We ran the free ion's multiplets on ThUSb2As2 [I4/mmm, #139] and found that its free f ion's effective moment at 300 K is 3.7 μB. When NdMg5As4 [P-3m1] is calculated with r2SCAN meta-GGA, the density is 4.23 g/cm³, the energy above competing phases is 32 meV/atom and the states at Fermi level is 0.13 per eV per atom.